| Compound | System | Functional | Remark | Result |
|---|---|---|---|---|
| COOH adsorbed on Al/Cu-terminated η2-CuAl (001) (b < c < a axis convention) | - | RPBE//rev-vdW-DF2 | the same calculation in rev-vdW-DF2 missed its lab check | formation energy E_f with respect to gaseous H₂O, CH₄ and H₂ 1.44 eV |
| clean Ir(111) surface | Si atom (bonded to 2 C and 2 Cl) of intact adsorbed SiMe2Cl2, coverage 0.98 per nm² | r²SCAN on r²SCAN+rVV10 geometries | at best metastable, as a reacted form is lower | Si Bader charge (ground state) 2.80 e; q_Bader(Si) with the core hole (hole charge included) 1.89 e; Bader electron gain ΔN of the adsorbate in response to core ionization (overestimates the transferred charge) 0.45 |